Within AMSET (on r2SCAN's bands), InO6Sc3 in No. 54 (wavelength: 193, thickness: 1200, diameter: 40, bias: 3, gap: HSE06, bands: semilocal) is found to have an electron drift mobility in the photodiode of 106.2 cm²/(V s) and a μp in the photodiode of 5.8 cm²/(V s).

Ga3In4N7 in No. 144 (temperature: 600, bands: hse06, carriers: holes, doping: 19) was studied in strained cells' levels (r2SCAN, without spin-orbit coupling), where its valence-band deformation potential equals 1.6 eV.

Within r2SCAN+U, MoO3-II is found to have a formation energy from the elements of -1.87 eV per atom. Experiment gives MoO3 (orthorhombic MoO3 type, Pnma) a formation enthalpy of -180.3 kcal/mol (298 K).

Within hybrid DFT (HSE06), Ca3N2 in No. 12 is found to have a calculated band gap of 2.42 eV. Measurements on Ca3N2 (α, anti-bixbyite, Ia-3) find a band gap of 1.55 eV.

Within r2SCAN+DMFT at 600 K with no U on the anions, paramagnetic, at long wavelengths, Nb2O9V4 in No. 158 (double counting: following, bands: r2scan, kelvin: 600, wavelength: 633) is found to have a long-wavelength refractive index from DMFT of 2.48.

Within hybrid DFT (HSE06), ordered Cs0.5Rb0.5Al3GeSb2 in No. 6 (temperature: 300) (remark: k-mesh untested) is found to have a lattice contribution to the thermal conductivity at 300 K, maximum over all directions (Boltzmann transport, HSE06) of 0.86 W/mK, an average isotopically pure lattice thermal conductivity at 300 K (BTE, HSE06) of 0.86 W/mK, an a-axis lattice thermal conductivity at 300 K (BTE, HSE06) of 0.84 W/mK, a lattice thermal conductivity along the b axis at 300 K from the Boltzmann transport equation with HSE06 of 0.85 W/mK and a HSE06 lattice thermal conductivity κ_lat in the c direction at 300 K from the phonon Boltzmann equation of 0.86 W/mK.

1T-SnSe2 in P-3m1 was studied in vdW-DF-cx, where its magnetization M equals 0.00 μB per atom.

Within Boltzmann equation in PET-MAD, on a structure that the potential relaxed and DFT didn't, Bi2Cs4Mg in No. 14 (temperature: 300) is found to have an off-diagonal share of the lattice thermal conductivity at 300 K in an MLIP-based BTE calculation of 29.12 %, a relative contribution of four-phonon processes to the scattering of heat-carrying modes at 300 K, from the Boltzmann transport equation with a machine-learned potential of 20.1 %, a cutoff MFP giving half of the total lattice thermal conductivity at 300 K by the BTE with a machine-learned force field of 9.2 nm, a κL along a at 300 K (MLIP, BTE) of 0.25 W/mK, a κL along b at 300 K (BTE, MLIP) of 0.30 W/mK and a lattice contribution to the c-axis thermal conductivity at 300 K from Boltzmann transport theory with a machine learning potential (MLP) of 0.27 W/mK.